crystal  space group  case  theory  remark  substitution energy [eV]
Ag2Ga2STe3  C2  Te-site Sb (Sb_Te) (site 1 of 2), substitution level 1/12  LDA  doubtful: it includes the strain energy of another functional's geometry  1.01
InGa3P3Sb  Pmm2  Sb-site Ge (Ge_Sb), substitution level 1/4  r²SCAN+D3(BJ)+SOC  doubtful: it includes the strain energy of another functional's geometry  0.11
TaNbMo2S8  Pmm2  Nb-site Fe (Fe_Nb), substitution level 1/4  r²SCAN+D3(BJ)  -  2.10
Ta2Sn3Se10  P-1  Sn-site In (In_Sn) (site 1 of 2), substitution level 1/6  HSE06+D3(BJ)  -  0.17
FeIr3  P4/mmm  substitutional Bi on the Ir site (site 2 of 2), 1/24 substitution  MACE-MPA-0 (machine-learned potential)  -  2.26
Ta5S8  -  Ta-site W (W_Ta) (site 1 of 3) in a sheet, substitution level 1/10  vdW-DF2  doubtful: it includes the strain energy of another functional's geometry  1.39
RhSn2  I4/mcm  Rh-site Ir (Ir_Rh), substitution level 1/8  rev-vdW-DF2  doubtful: it includes the strain energy of another functional's geometry  0.50
YMnGeO5  P-1  Ge-site Al (Al_Ge), substitution level 1/4  r2SCAN  -  -2.98
Cr23C6  Fm-3m  Cr-site Ca (Ca_Cr) (12-fold site), substitution level 1/23  PBEsol  -  2.82
V7Ru  Im-3m  vanadium-site Mn (Mn_V) (next to 8 V), substitution level 1/28  r2SCAN  -  -0.22
Fe6CoPt  Pmmm  Ni substituting for Co, 1 in 4  PBEsol  -  0.33
V2Ir3Pt3  P-6m2  vanadium-site Mo (Mo_V) (site 2 of 2), substitution level 1/6  PBEsol  -  0.78